- Cd7ZnS8 [P3m1], +1.6% biaxial strain in the (11-20) plane, other dimensions held: HSE06@PBE calculated band gap 2.0 eV
- orthorhombic Se1 Te3 Zn4 [Pmm2]: HSE06@PBE calculated band gap 2.0 eV
- tetragonal Mo1 O12 W3 [I4mm], [110] axis strained uniaxially by -1.6%: HSE06@PBE calculated band gap 2.0 eV
- orthorhombic Ge1 Ni2 Si1 Zr2 [Pmn21]: DFT-LDA calculated band gap 0.0 eV
- rhombohedral Al1 Ga1 O6 Sc2 [R3]: DFT-LDA calculated band gap 4.3 eV
- KAsO2 [Pbcm], +2% biaxial strain in the (100) plane: SCAN calculated band gap 4.1 eV
- tetragonal Ag1 Co1 [P4/mmm], in the CoPt lattice: SCAN calculated band gap 0.0 eV
- monoclinic Ge1 Sc2 Se2 Te2 [C2]: DFT (PBEsol) calculated band gap 0.2 eV
- Ge1 Sc2 Se1 Te3, two-dimensional crystal: revPBE calculated band gap 0.0 eV
- Cd1 F4 Zn1, two-dimensional crystal, εxx = +3.6%, other strain components zero, x ∥ shortest lattice vector: DFT (PBEsol) calculated band gap 3.9 eV
- trigonal Ag2 Cl1 I1 [P3m1]: DFT-LDA calculated band gap 0.7 eV
- CdAl4O7 [C2/c], -1.2% uniaxial strain along [100]: DFT (PBEsol) calculated band gap 3.2 eV